Computed values

| compound | space group | theory | remark | formation energy per atom [eV per atom] |
|---|---|---|---|---|
| PtCoZr₄ | No. 124 | DFT-LDA | doubtful: it includes the strain energy of another functional's geometry | -0.54 |
| NbCaO₃ | No. 161 | BEEF-vdW | doubtful: it includes the strain energy of another functional's geometry | -2.85 |